{"compound": "K3La(AsO4)2", "space_group": "P21", "method": "r2SCAN meta-GGA", "maximum e_31,f [C/m2]": 0.28, "maximum harvesting FOM (e_31,f)²/(ε_0ε_r) [GPa]": 0.7}
{"compound": "Sn3W(PO4)6", "space_group": "R3, #146", "method": "r2SCAN meta-GGA", "maximum e_31,f [C/m2]": 0.21, "maximum harvesting FOM (e_31,f)²/(ε_0ε_r) [GPa]": 0.65}
{"compound": "Ba2YGaS5", "space_group": "Cmc2_1, #36", "method": "r²SCAN+rVV10 and r²SCAN", "maximum e_31,f [C/m2]": 0.36, "maximum harvesting FOM (e_31,f)²/(ε_0ε_r) [GPa]": 1.3}
{"compound": "lithium decahydro-closo-decaborate", "space_group": "P6_422, #181", "method": "r2SCAN meta-GGA", "maximum e_31,f [C/m2]": 0.03, "maximum harvesting FOM (e_31,f)²/(ε_0ε_r) [GPa]": 0.02}
{"compound": "Ag2Al2Se3S", "space_group": "C2", "method": "r2SCAN meta-GGA", "maximum e_31,f [C/m2]": 0.40, "maximum harvesting FOM (e_31,f)²/(ε_0ε_r) [GPa]": 2.1}
{"compound": "monocarboaluminate (Ca4Al2(CO3)(OH)12·5H2O)", "method": "r²SCAN+rVV10 and r²SCAN", "maximum e_31,f [C/m2]": 0.13, "maximum harvesting FOM (e_31,f)²/(ε_0ε_r) [GPa]": 0.3}
{"compound": "K6InTe4Cl", "space_group": "P63mc", "method": "r²SCAN+rVV10 and r²SCAN", "maximum e_31,f [C/m2]": 0.25, "maximum harvesting FOM (e_31,f)²/(ε_0ε_r) [GPa]": 0.78}
{"compound": "MgGe(SO4)3", "space_group": "R3c, #161", "method": "r2SCAN meta-GGA", "maximum e_31,f [C/m2]": 0.25, "maximum harvesting FOM (e_31,f)²/(ε_0ε_r) [GPa]": 1.1}
{"compound": "SrAg2F8", "space_group": "I422", "method": "r2SCAN meta-GGA", "maximum e_31,f [C/m2]": 0.04, "maximum harvesting FOM (e_31,f)²/(ε_0ε_r) [GPa]": 0}
{"compound": "AgScSeS", "space_group": "R3m, #160", "method": "r2SCAN meta-GGA", "maximum e_31,f [C/m2]": 0.61, "maximum harvesting FOM (e_31,f)²/(ε_0ε_r) [GPa]": 2.1}
{"compound": "BiAlTeCl4", "space_group": "I-4", "method": "r²SCAN+rVV10 and r²SCAN", "maximum e_31,f [C/m2]": 0.10, "maximum harvesting FOM (e_31,f)²/(ε_0ε_r) [GPa]": 0.12}
{"compound": "Ba2BiAlSe5", "space_group": "Cmc2_1, #36", "method": "r²SCAN+rVV10 and r²SCAN", "maximum e_31,f [C/m2]": 0.40, "maximum harvesting FOM (e_31,f)²/(ε_0ε_r) [GPa]": 1.2}